Calculated properties

revTPSS gives Cr2Mn3Al in P4/mmm, No. 123 a N(E) within ~0.2 eV of E_F of 0.616 states/eV per atom.